formula	case	functional	remark	result
initially bare tetragonal SrTiO3(001), TiO2-ended, after replacing 9.9 O per nm² by 2 F each	reaction O(surface) + 2 HF(g) → 2 F(surface) + H2O(g), 1.21 nm² cell	r2SCAN+rVV10	not checked against measurements; a rebuilt layer, which a real surface needn't reach; the slab may be too thin	mean reaction energy (from zero up to this coverage) -2.13 eV; mean reaction energy (from 7.4 per nm² up to this coverage) -1.89 eV
initially bare ZrN(100), after adsorbing 7.2 I per nm²	reaction 1/2 I2(g) → I(surface), 0.84 nm² cell	RPBE//r2SCAN+rVV10	not checked against measurements	mean reaction energy (from zero up to this coverage) -1.21 eV; mean reaction energy (from 4.8 per nm² up to this coverage) -0.17 eV
I-covered Ru(0001) at a coverage of 1.3 I atoms/nm², starting from the clean surface	reaction I(g) → I(surface), simulation cell with a 0.76 nm² cross-section parallel to the surface	rev-vdW-DF2//r2SCAN+rVV10	r2SCAN+rVV10 missed its lab check	mean reaction energy (from zero up to this coverage) -3.59 eV
initially bare cubic TaN(100), after replacing 2.6 N per nm² by 3 Cl each	reaction N(surface) + 3/2 Cl2(g) → 3 Cl(surface) + 1/2 N2(g), 0.77 nm² cell	rev-vdW-DF2//r2SCAN+rVV10	not checked against measurements; r2SCAN+rVV10's magnetism here may be an artefact; the starting surface has a lower form	mean reaction energy (from zero up to this coverage) -5.83 eV